{"formula": "UNb₂O₆", "sg": "C2/m", "xc": "r2SCAN+U", "O 2p electron count per atom (filled states)": 4.8, "band center ε_2p − E_VBM of occupied O states [eV]": -4.78}
{"formula": "ZrRh₂Al₅", "sg": "I4/mmm", "xc": "DFT-r2SCAN", "Zr 4d electron count per atom (filled states)": 3.5, "E_F-referenced center of mass of the occupied Zr 4d partial DOS [eV]": -2.08, "Rh 4d electron count per atom (filled states)": 8.5, "E_F-referenced center of mass of the occupied Rh 4d partial DOS [eV]": -3.20, "Al 3p electron count per atom (filled states)": 2.1, "E_F-referenced center of mass of the occupied Al 3p partial DOS [eV]": -3.75}
{"formula": "Mg₂RhAg", "sg": "P4/mmm", "xc": "DFT-r2SCAN", "Rh 4d electron count per atom (filled states)": 8.9, "E_F-referenced center of mass of the occupied Rh 4d partial DOS [eV]": -2.06, "Ag 4d electron count per atom (filled states)": 9.9, "E_F-referenced center of mass of the occupied Ag 4d partial DOS [eV]": -5.71}
{"formula": "YCoC₂", "sg": "Amm2", "xc": "DFT-r2SCAN", "Y 4d electron count per atom (filled states)": 1.9, "E_F-referenced center of mass of the occupied Y 4d partial DOS [eV]": -3.81, "Co 3d electron count per atom (filled states)": 7.8, "E_F-referenced center of mass of the occupied Co 3d partial DOS [eV]": -1.85, "C 2p electron count per atom (filled states)": 3.3, "E_F-referenced center of mass of the occupied C 2p partial DOS [eV]": -5.16}
{"formula": "MoMn₄Al", "sg": "F-43m", "xc": "DFT-r2SCAN", "Mo 4d electron count per atom (filled states)": 5.5, "E_F-referenced center of mass of the occupied Mo 4d partial DOS [eV]": -2.20, "Mn 3d electron count per atom (filled states)": 5.8, "E_F-referenced center of mass of the occupied Mn 3d partial DOS [eV]": -2.76, "Al 3p electron count per atom (filled states)": 2.6, "E_F-referenced center of mass of the occupied Al 3p partial DOS [eV]": -3.58}
{"formula": "ScNiCuSn", "sg": "F-43m", "xc": "DFT-r2SCAN", "Sn 5s electron count per atom (filled states)": 1.4, "E_F-referenced center of mass of the occupied Sn 5s partial DOS [eV]": -8.56, "Sn 5p electron count per atom (filled states)": 3.4, "E_F-referenced center of mass of the occupied Sn 5p partial DOS [eV]": -3.67}
{"formula": "IrAuIn₄", "sg": "P4/mmm", "xc": "DFT-r2SCAN", "In 5p electron count per atom (filled states)": 1.9, "E_F-referenced center of mass of the occupied In 5p partial DOS [eV]": -3.57}
{"formula": "BaSr₃Pd₂O₄F₄", "sg": "P4mm", "xc": "DFT-r2SCAN", "F 2p electron count per atom (filled states)": 5.8, "E_F-referenced center of mass of the occupied F 2p partial DOS [eV]": -4.47}